Simulation summary

DFT (r2SCAN) gives orthorhombic Hf₂ZrRh₄Si₄ (space group Immm) a mean Bader basin volume (Hf) of 12.8 Å³, a mean Bader basin volume (Zr) of 14.6 Å³, a mean Bader basin volume (Rh) of 18.0 Å³ and a mean Bader basin volume (Si) of 14.4 Å³.

r2SCAN+U+rVV10 predicts that tetragonal FeAuBr₄ (space group P4̄2c) has a mean Bader basin volume (Fe) of 12.6 Å³, a mean Bader basin volume (Au) of 27.4 Å³ and a mean Bader basin volume (Br) of 35.5 Å³.